Computed values

crystal	symmetry	case	theory	remark	defect formation energy relative to the lowest-energy Cl site at the Pt-rich limit where a native defect becomes spontaneous [eV]	formation energy relative to the most stable Cl site, at the midpoint of the chemical potential range [eV]
PtSi	Pnma	off-center substitutional Cl at the Pt site	RPBE	not checked against measurements; the crystal distorts easily, so it may depend on the cell	0.89	0.31